Compound, Case, Theory, Result
adsorbed CCH2CH2C on Ir(111) with preadsorbed O at 5.8 atoms/nm², A = 1.03 nm², rev-vdW-DF2, nearest-neighbour C_ads–Ir_surf distance 2.02 angstrom; d_max(C-C) within the adsorbate 1.58 angstrom; r(C–H) within the adsorbate 1.10 angstrom
cod adsorbed on Al/Ir-terminated IrAl(110), "cod: 1,5-cyclooctadiene", rev-vdW-DF2, nearest-neighbour C_ads–Ir_surf distance 2.22 angstrom; d_max(C-C) within the adsorbate 1.54 angstrom
Ir(acac)3 adsorbed on Si-terminated IrSi(011) (axes b < a < c), acac: acetylacetonate, rev-vdW-DF2, nearest-neighbour C_ads–Ir_surf distance 2.17 angstrom; nearest-neighbour O_ads–Si_surf distance 1.76 angstrom; nearest-neighbour C_ads–Si_surf distance 1.99 angstrom; d_max(C-C) within the adsorbate 1.53 angstrom; largest Ir-O bond length inside the adsorbate 2.06 angstrom; largest C-O bond length inside the adsorbate 1.50 angstrom